| Compound | Space group | System | Method | Remark | Result | measured |
|---|---|---|---|---|---|---|
| TlBiTe2 (thallium bismuth ditelluride) | R-3m | structure from r2SCAN with the rVV10 vdW correction | DD-RSH-CAM | without spin–orbit coupling, which may invert its bands | computed band-gap energy 0.5 eV | - |
| magnetite (Fe3O4) | Fd-3m | - | BLYP | - | magnetic moment per atom 0.6 μB per atom | saturation moment per atom 0.57 μB (magnetite, approximate value) |